{"compound": "Au2SnBi", "system": "(001) film, ~8 Å thick ({10-10} of the parent hexagonal lattice)", "method": "DFT (PBEsol)", "DOS within ~0.2 eV of E_F [states/eV per atom]": 0.464}
{"compound": "AgAl6", "space_group": "No. 139", "method": "TASK", "DOS within ~0.2 eV of E_F [states/eV per atom]": 0.288}
{"compound": "Nb4Mo", "system": "(110) film, ≈10-Å-thick layer, film plane {310} in the underlying cubic frame, outermost Nb exchanged for Ta", "method": "r2SCAN meta-GGA", "DOS within ~0.2 eV of E_F [states/eV per atom]": 0.967}
{"compound": "Sc3GeS2", "system": "(001) film, about 11 Å thick ({110} on the underlying cubic axes), with Y for the outermost Sc", "method": "DFT (PBEsol)", "DOS within ~0.2 eV of E_F [states/eV per atom]": 0.409}
{"compound": "Y2InP", "space_group": "No. 166", "system": "(11-20) facet, 7.7 Å slab", "method": "r2SCAN meta-GGA", "DOS within ~0.2 eV of E_F [states/eV per atom]": 0.598}
{"compound": "Pd2Au3In2", "space_group": "No. 12", "system": "(001) facet, 13.2 Å slab", "method": "DFT (PBEsol)", "remark": "doubtful", "DOS within ~0.2 eV of E_F [states/eV per atom]": 0.314}
{"compound": "Fe4PdNi5", "space_group": "No. 47", "system": "(110) facet, 4.1 Å slab", "method": "DFT (PBEsol)", "DOS within ~0.2 eV of E_F [states/eV per atom]": 1.121, "spin polarization near E_F [%]": -67.09, "maximum local spin moment [μB]": 2.945}
{"compound": "Rh2Zn4GeSi", "space_group": "P-6m2", "system": "(11-20) surface, 6.1 Å film", "method": "r2SCAN+SOC", "remark": "doubtful: the cells may differ in a second way, such as a distortion that only some of them made, so their differences needn't come from the stated change", "DOS within ~0.2 eV of E_F [states/eV per atom]": 0.433}
{"compound": "Zr5Ag", "space_group": "No. 123", "system": "(101) facet, 9.2 Å slab", "method": "v2-sregTM", "DOS within ~0.2 eV of E_F [states/eV per atom]": 1.195}
{"compound": "Pd2Au5Ag2", "system": "(001) film, thickness ≈ 8 Å, indices referred to the ordered cell", "method": "HSE06 hybrid DFT", "remark": "doubtful", "DOS within ~0.2 eV of E_F [states/eV per atom]": 0.183}
{"compound": "Hf5Fe4Pd", "space_group": "No. 123", "system": "(101) facet, 9.1 Å slab", "method": "DFT (PBEsol)", "DOS within ~0.2 eV of E_F [states/eV per atom]": 0.820}
{"compound": "ordered Ta0.875Nb0.125", "space_group": "No. 139", "system": "(100) facet, 4.6 Å slab", "method": "DFT-LDA", "DOS within ~0.2 eV of E_F [states/eV per atom]": 1.427}
{"compound": "V4Ru4Ni5", "space_group": "I4/m", "system": "(100) surface, 9.2 Å film", "method": "r2SCAN meta-GGA", "DOS within ~0.2 eV of E_F [states/eV per atom]": 0.831}
{"compound": "Ir2Rh", "space_group": "No. 71", "system": "(001) facet, 16.2 Å slab", "method": "v2-sregTM", "DOS within ~0.2 eV of E_F [states/eV per atom]": 1.305}
{"compound": "Ti2Ni3Cu3", "space_group": "R32", "method": "SOGGA", "DOS within ~0.2 eV of E_F [states/eV per atom]": 0.497}
{"compound": "ordered Ta0.5Nb0.5C", "space_group": "No. 160", "method": "r2SCAN+SOC", "DOS within ~0.2 eV of E_F [states/eV per atom]": 0.084}
{"compound": "Nb3WSe8", "space_group": "No. 8", "system": "sheet, 2L", "method": "HSE06+D3(BJ)", "DOS within ~0.2 eV of E_F [states/eV per atom]": 0.362}
{"compound": "YAuSi", "system": "(001) film, thickness ≈ 12 Å, indices referred to the ordered cell", "method": "DFT (PBEsol)", "DOS within ~0.2 eV of E_F [states/eV per atom]": 0.613}
{"compound": "La2NiGa6", "space_group": "No. 225", "system": "(111) facet, 15.3 Å slab", "method": "r2SCAN+rVV10", "DOS within ~0.2 eV of E_F [states/eV per atom]": 0.364}
{"compound": "LaNiO3", "space_group": "C2/c", "system": "(010) surface, 10.9 Å film", "method": "r2SCAN meta-GGA", "DOS within ~0.2 eV of E_F [states/eV per atom]": 0.136, "spin polarization near E_F [%]": 88.84, "maximum local spin moment [μB]": 1.006}
{"compound": "AuAg4In", "space_group": "No. 156", "system": "(11-20) facet, 8.9 Å slab", "method": "HSE06 hybrid DFT", "remark": "doubtful", "DOS within ~0.2 eV of E_F [states/eV per atom]": 0.315}
{"compound": "PdAg3", "space_group": "No. 59", "system": "(100) facet, 11.6 Å slab", "method": "BLYP", "DOS within ~0.2 eV of E_F [states/eV per atom]": 0.276}
{"compound": "Ti2Nb2CN3", "space_group": "No. 123", "system": "(110) facet, 4.3 Å slab", "method": "r2SCAN meta-GGA", "DOS within ~0.2 eV of E_F [states/eV per atom]": 0.606}
{"compound": "MnCoAlB2", "space_group": "Amm2", "system": "(010) surface, 10.1 Å film", "method": "N12", "DOS within ~0.2 eV of E_F [states/eV per atom]": 0.673}
{"compound": "Fe4Co3", "space_group": "No. 166", "system": "(0001) facet, 17.0 Å slab", "method": "DFT-LDA", "remark": "doubtful", "DOS within ~0.2 eV of E_F [states/eV per atom]": 0.798, "spin polarization near E_F [%]": -54.86}
{"compound": "Ca4Zn3Sn", "space_group": "No. 166", "system": "(10-10) facet, 6.0 Å slab", "method": "r2SCAN meta-GGA", "DOS within ~0.2 eV of E_F [states/eV per atom]": 0.520}
{"compound": "CuZn3Ga", "space_group": "No. 63", "system": "(110) facet, 8.1 Å slab", "method": "r2SCAN+rVV10", "DOS within ~0.2 eV of E_F [states/eV per atom]": 0.289}
{"compound": "Co3Ni", "space_group": "No. 221", "system": "(111) facet, 8.0 Å slab", "method": "r2SCAN meta-GGA", "DOS within ~0.2 eV of E_F [states/eV per atom]": 0.878, "maximum local spin moment [μB]": 2.017}
{"compound": "Ti4NiZn", "space_group": "No. 123", "system": "(101) facet, 11.4 Å slab", "method": "WC", "DOS within ~0.2 eV of E_F [states/eV per atom]": 0.975}
{"compound": "Ge2Te3", "space_group": "No. 162", "system": "sheet, 1 layer thick", "method": "DFT-LDA", "DOS within ~0.2 eV of E_F [states/eV per atom]": 0.525}
{"compound": "Hf2TiSe4Te2", "space_group": "Cm", "system": "sheet, 1 layer", "method": "r2SCAN+D3(BJ)", "DOS within ~0.2 eV of E_F [states/eV per atom]": 0.217}
{"compound": "MgPtIn", "system": "(100) film, around 14 angstroms thick, outermost indium swapped out for gallium", "method": "r2SCAN meta-GGA", "DOS within ~0.2 eV of E_F [states/eV per atom]": 0.225}